First-principles data

A Sn(Ga) center (site 2 of 3) in Ga₃AlS₆ (gallium aluminum sulfide) (R3) (1 in 9) was studied in r2SCAN, where its lattice constant a equals 6.168 Å, its lattice parameter c equals 16.77 Å, its average distance from the dopant site to its 6 nearest neighbors equals 2.635 Å and its lattice volume change on a per-atom basis equals 2.838 %. Within PBE, Sn5Ge (P1) (remark: doubtful) is found to have a D(E) averaged from about 0.4 eV below to about 0.4 eV above EF of 0.106 states/eV per atom. A neutral Cuᵢ center in GaB₂As₃ (P3m1) (24-atom cell, from the pure elements) was studied in r2SCAN (remark: doubtful: it includes the strain energy of another functional's geometry), where its ΔEf equals 3.10 eV. Within PET-OMat-S (machine-learned potential), the (010) surface of GeSiO4 (P21212) (7.0 Å film) is found to have a surface energy per unit area of 1.14 J/m^2. Within PBEsol, a Si(As) center in proustite (Ag₃AsS₃) (1 in 4) is found to have a lattice constant a of 10.23 Å, a lattice parameter c of 9.302 Å, an average distance from the dopant site to its 3 nearest neighbors of 2.214 Å and a lattice volume change on a per-atom basis of -1.847 %. Within PBE, the (11-20) surface of InGaSbAs (R3m) (4.4 Å film) is found to have a calculated smallest direct gap of 1.450 eV. Sn₃PbS₄ (tin lead sulfide) (Pm-3m) was studied in vdW-DF2, where its formation energy equals -0.73 eV per atom. Within PBEsol, the (11-20) surface of MgZn₂S₃ (magnesium zinc sulfide) (R3m) (5.8 Å film) is found to have a calculated bandgap of 2.88 eV. ScInAlN₃ (scandium indium aluminum nitride) (Cc) was studied in r2SCAN, where its volume per atom equals 13.2 Å³/atom. Within RPBE, an Au(Cu) center (site 1 of 3) in intermetallic AgCu₅Sn₂ (Amm2) (5% Au) is found to have a D(E) averaged from about 0.4 eV below to about 0.4 eV above EF of 0.252 states/eV per atom. Within PBE+D3(BJ), an atomically thin sheet of orthorhombic V₂O₅ (Pmmn) (1 layer) is found to have an E_vac − E_VBM of 8.79 eV. Within LDA, Zn6Te4SSe (P-4m2) is found to have a directionally averaged hole effective mass (harmonic mean) of 0.196 mₑ and a Zn₆S₅Se–Zn₆Te₅Se mixing energy (P-4m2 endmembers as reference) of 27.40 meV atom⁻¹. Within LDA, Fe3NiAu4 (P2/m) is found to have a mass per unit volume of 15.20 g cm⁻³, a mean nearest-neighbor separation of 2.570 Å, a lattice constant a of 4.580 Å, a unit cell dimension b of 2.795 Å, a lattice parameter c of 8.925 Å and a β (conventional cell) of 104.2 deg. Within LDA, the (11-20) surface of InGaNAs (R3m) (7.4 Å film) (remark: doubtful: it includes the strain energy of another functional's geometry) is found to have a surface energy per unit area of 0.22 J/m^2. MgZnSe₂ (magnesium zinc selenide) (P4/mmm) was studied in CHGNet 0.3.0 (machine-learned potential), where its volume per atom equals 20.0 Å³/atom. Within PBEsol, the (11-20) surface of MgMnMo₂N₄ (magnesium manganese molybdenum nitride) (P-3m1) (5.7 Å film) is found to have a work function of 4.14 eV. Within r2SCAN+D3(BJ), an As(Bi) center (3-fold site) in β-BiI (1 in 12) is found to have a lattice constant a of 14.88 Å, a unit cell dimension b of 4.327 Å, a lattice parameter c of 10.63 Å, an average distance from the dopant site to its 3 nearest neighbors of 2.781 Å and a lattice volume change on a per-atom basis of -1.336 %. Within PBE+D3(BJ), a Sc(W) center in NbWSe₄ (niobium tungsten selenide) (P-6m2) (1 in 4) is found to have a lattice constant a of 3.405 Å, a lattice parameter c of 12.53 Å, an average distance from the dopant site to its 6 nearest neighbors of 2.634 Å and a lattice volume change on a per-atom basis of 2.234 %. As measured, Fe (phase not stated) has a mean surface energy of 2.1 J/m² (generally measured just below melting point). The (111) surface of Fe (Fm-3m) (9.8 Å film) was studied in PBE (remark: doubtful: it includes the strain energy of another functional's geometry), where its surface energy per unit area equals 2.72 J/m^2. Within PBE, the (11-20) surface of rhombohedral LaGaO₃ (5.6 Å film) is found to have a surface energy per unit area of 0.78 J/m^2. The (001) surface of cubic Na3SbSe4 (I-43m) (18.5 Å film) was studied in revPBE+D3(BJ) (remark: doubtful: it includes the strain energy of another functional's geometry), where its surface energy per unit area equals 0.55 J/m^2. The (100) surface of CuSe2 (Pnnm) (12.7 Å film) was studied in PBE, where its D(E) averaged from about 0.2 eV below to about 0.2 eV above EF equals 0.520 states/eV per atom. A neutral N vacancy (next to 4 Hf, 1 Ti and 1 Zr) in HfZrTiN3 (I4mm) (30-atom cell, from the pure elements) was studied in PBE, where its ΔEf equals 3.32 eV. ScAl3O6 (R3) was studied in PBE (remark: doubtful: it includes the strain energy of another functional's geometry), where its formation energy equals -3.05 eV per atom.